Calculated properties

When tetragonal NbRuSi [P4/nmm, #129] is calculated with DFT (PBEsol), the single-crystal elastic constant C33 is 402.3 GPa, the single-crystal elastic constant C44 is 81.58 GPa, the direction-averaged Drude plasma frequency is 4.109 eV, the Drude ħω_p (ab-plane component) is 4.638 eV, the c-axis Drude plasma frequency is 2.763 eV and the ⟨ρλ⟩ (orientational average) is 11.10 10⁻¹⁶ Ω m². When BaAg2Sn [R-3m] is calculated with rev-vdW-DF2, the D(E) averaged from about 0.2 eV below to about 0.2 eV above E_F is 0.328 states/eV per atom and the average Fermi velocity is 7.257 10⁵ m/s. We ran HSE06 hybrid DFT on SrPbSO6 [P312] and found that its calculated energy gap is 3.06 eV. We ran HLE17 on ZrSi2C3 [Imm2] and found that its hole effective mass (harmonic mean over directions) is 0.869 m₀.